Computed values

Compound & System & Functional & Remark & Result \\
\hline
gas-phase reaction CH2C(NH2)NH2 → CHCNH2 + NH3 & - & RPBE//PBE0-D3(BJ) & not checked against measurements & reaction enthalpy at 298 K 144.0 kJ/mol \\
gas-phase reaction MoBr4 + NH3 → MoBr3(NH2) + HBr & - & PBE0-D3(BJ) & not checked against measurements & reaction enthalpy at 298 K 58.0 kJ/mol; reaction entropy at 298 K and 1 bar 22 J/(mol K) \\
gas-phase reaction SiCl3(NEtMe) → SiCl3(NHMe) + C2H4 & - & r²SCAN-D4//PBE0-D3(BJ) & not checked against measurements & reaction enthalpy at 298 K 80.4 kJ/mol \\
gas-phase reaction TaCl4(NHiPr) → TaCl4(NH2) + propene & - & ωB97M(2)//PBE0-D3(BJ) & not checked against measurements & reaction enthalpy at 298 K 81.8 kJ/mol \\
gas-phase reaction SiCl(CH3)3 + cyclo[OSiH2OSiH2] → Si(CH3)3(OSiH2OSiH2Cl) & second reactant: a molecular model of a siloxane ring of two Si; surface modeled: silica & r²SCAN-D4//ωB97X-D3(BJ) & not checked against measurements & reaction enthalpy at 298 K -138.2 kJ/mol \\
the gas-phase addition WO2Cl2 + SiH4 → W(SiH3O)(OH)Cl2 & - & r²SCAN-D4//ωB97X-D3(BJ) & not checked against measurements; strong spin-orbit coupling is left out & reaction enthalpy at 298 K 47.9 kJ/mol \\
vapor-phase ligand metathesis of IrF6 with Zn(C2H5)2 giving Ir(C2H5)F5 and Zn(C2H5)F & - & PW6B95-D3(BJ)//ωB97X-D3(BJ) & not checked against measurements; strong spin-orbit coupling is left out & reaction enthalpy at 298 K -146.4 kJ/mol \\
the gas-phase reaction Al(CH3CH(CH2)CH3)2F → Al(CH3CH(CH2)CH3)2 + F & - & ωB97M(2)//PBE0-D3(BJ) & not checked against measurements & reaction enthalpy at 298 K 667.9 kJ/mol \\
gas-phase ligand exchange Pt(acac)2 + Al(CH3)3 → Pt(acac)(CH3) + Al(acac)(CH3)2 & acac: acetylacetonate & PW6B95-D3(BJ)//ωB97X-D3(BJ) & not checked against measurements & reaction enthalpy at 298 K -54.3 kJ/mol \\
the gas-phase reaction Ru(EtCp)2 + NH3 → Ru(EtCp)(NH2) + EtCpH & - & CCSD(T)//PBE0-D3(BJ) & not checked against measurements & reaction enthalpy at 298 K 308.0 kJ/mol \\
the gas-phase reaction SiCl(CH3)3 + cyclo[NHSiH2NHSiH2] → Si(CH3)3(cyclo[NSiH2NHSiH2]) + HCl & second reactant: a molecular model of a silazane ring of two Si; surface modeled: silicon nitride & PBE0-D3(BJ)//ωB97X-D3(BJ) & not checked against measurements; a structure keeps a stray imaginary mode & reaction enthalpy at 298 K 28.6 kJ/mol \\
the gas-phase reaction Ru(CH2CHCHCH2)(CO)3 → Ru(CO)3 + CH2CHCHCH2 & - & ωB97M-V//PBE0-D3(BJ) & not checked against measurements & reaction enthalpy at 298 K 273.9 kJ/mol \\
abstraction ZrCl4(g) + CH3(g) → ZrCl3(g) + CH3Cl(g) & - & CCSD(T)//ωB97X-D3(BJ) & the same calculation in ωB97M-V missed its lab check on transition metals' reaction enthalpies & reaction enthalpy at 298 K 130.3 kJ/mol \\
the gas-phase reaction SiI3N(CH3)2 → SiIN(CH3)2 + I2 & - & CCSD(T)//PBE0-D3(BJ) & not checked against measurements & reaction enthalpy at 298 K 268.4 kJ/mol \\
gas-phase reaction Al(N(CH3)2)2(MeCp) → Al(N(CH3)2)2 + MeCp & - & RPBE//PBE0-D3(BJ) & not checked against measurements & reaction enthalpy at 298 K 224.5 kJ/mol \\
gas-phase reaction Ti(CH3CH(CH3)O)4 → TiH(CH3CH(CH3)O)3 + CH3C(CH3)O & - & rev-vdW-DF2//PBE0-D3(BJ) & not checked against measurements & reaction enthalpy at 298 K 190.8 kJ/mol \\
gas-phase reaction SnH3(vinyl) → SnH4 + C2H2 & - & ωB97M-V//PBE0-D3(BJ) & not checked against measurements & reaction enthalpy at 298 K 152.5 kJ/mol; Gibbs energy of reaction at 298 K and 1 bar 118 kJ/mol; Gibbs energy of reaction at 500 K and 1 bar 94 kJ/mol; Gibbs energy of reaction at 700 K and 1 bar 70 kJ/mol \\
gas-phase reaction Al(N(CH3)2)2Br → Al(N(CH3)2)2 + Br & - & ωB97M(2)//PBE0-D3(BJ) & not checked against measurements & reaction enthalpy at 298 K 441.2 kJ/mol \\
gas-phase reaction HfBr4 + H2O → HfBr3(OH) + HBr & - & r²SCAN-D4//PBE0-D3(BJ) & not checked against measurements & reaction enthalpy at 298 K 9.9 kJ/mol \\
the gas-phase ligand exchange CuI + Zn(C2H5)2 → Cu(C2H5) + Zn(C2H5)I & - & ωB97M-V//ωB97X-D3(BJ) & not checked against measurements & reaction enthalpy at 298 K 9.4 kJ/mol; Gibbs energy of reaction at 100 °C and 1 bar 6.6 kJ/mol; Gibbs energy of reaction at 200 °C and 1 bar 5.6 kJ/mol; Gibbs energy of reaction at 300 °C and 1 bar 4.7 kJ/mol; Gibbs energy of reaction at 400 °C and 1 bar 3.7 kJ/mol \\
gas-phase ligand exchange RuCp2 + AlH3 → RuHCp + AlH2Cp & - & PBE0-D3(BJ)//ωB97X-D3(BJ) & not checked against measurements & reaction enthalpy at 298 K 274.3 kJ/mol \\
gas-phase silylation Rh(acac)(cod) + SiH4 → Rh(SiH3)(cod) + Hacac & Hacac: acetylacetone (enol), acac: acetylacetonate, cod: 1,5-cyclooctadiene & ωB97M-V//ωB97X-D3(BJ) & not checked against measurements & reaction enthalpy at 298 K 146.5 kJ/mol; Gibbs energy of reaction at 100 °C and 1 bar 121.8 kJ/mol; Gibbs energy of reaction at 200 °C and 1 bar 114.7 kJ/mol; Gibbs energy of reaction at 300 °C and 1 bar 107.6 kJ/mol; Gibbs energy of reaction at 400 °C and 1 bar 100.3 kJ/mol \\
the gas-phase ligand exchange SiBr4 + SiH3N(CH3)2 → SiBr3N(CH3)2 + SiH3Br & - & PW6B95-D3(BJ)//ωB97X-D3(BJ) & not checked against measurements & reaction enthalpy at 298 K -33.6 kJ/mol \\
gas-phase oxidative addition of H2O to RhCl(CO)2 to form RhH(OH)Cl(CO)2 & - & CCSD(T)//ωB97X-D3(BJ) & the same calculation in ωB97M-V missed its lab check on transition metals' reaction enthalpies & reaction enthalpy at 298 K 32.1 kJ/mol \\
gas-phase silylation Si(CH3)3(N(CH3)2) + Si2H6 → CH3Si(CH3)2SiH3 + SiH3N(CH3)2 & - & PBE0-D3(BJ)//ωB97X-D3(BJ) & not checked against measurements & reaction enthalpy at 298 K 13.9 kJ/mol \\
gas-phase ligand exchange Pt(CH3)3Cp + SiH2Cl2 → Pt(CH3)2CpCl + SiH2ClCH3 & - & ωB97M-V//ωB97X-D3(BJ) & not checked against measurements & reaction enthalpy at 298 K 16.9 kJ/mol; Gibbs energy of reaction at 100 °C and 1 bar 21.2 kJ/mol; Gibbs energy of reaction at 200 °C and 1 bar 22.0 kJ/mol; Gibbs energy of reaction at 300 °C and 1 bar 22.6 kJ/mol; Gibbs energy of reaction at 400 °C and 1 bar 23.3 kJ/mol \\
gas-phase reaction PH2Cl → PH + HCl & - & r²SCAN-D4//PBE0-D3(BJ) & not checked against measurements & reaction enthalpy at 298 K 213.3 kJ/mol \\
gas-phase reaction Ru(chd)(CO)3 → Ru(CO)3 + chd & chd: 1,3-cyclohexadiene & PBE0-D3(BJ) & not checked against measurements & reaction enthalpy at 298 K 269.0 kJ/mol; reaction entropy at 298 K and 1 bar 206 J/(mol K) \\
gas-phase reaction ZnI2 → ZnI + I & - & r²SCAN+rVV10//PBE0-D3(BJ) & - & reaction enthalpy at 298 K 304.7 kJ/mol \\
gas-phase reaction AlCl3 → AlCl2 + Cl & - & optB88-vdW//PBE0-D3(BJ) & not checked against measurements & reaction enthalpy at 298 K 457.6 kJ/mol \\
the gas-phase reaction VF4 + NH3 → VF3(NH2) + HF & - & CCSD(T)//PBE0-D3(BJ) & not checked against measurements & reaction enthalpy at 298 K 30.2 kJ/mol \\
gas-phase oxidative addition Rh(EtCp)(CO) + NH3 → RhH(EtCp)(NH2)(CO) & - & r²SCAN-D4//ωB97X-D3(BJ) & the same calculation in ωB97M-V missed its lab check on transition metals' reaction enthalpies & reaction enthalpy at 298 K -78.2 kJ/mol \\